compound	space group	theory	volume [Å³ per atom]
Li6AlCrO4F4	R3m	r2SCAN+U	8.2
CaPd2Ga	Fm-3m	r2SCAN meta-GGA	17.4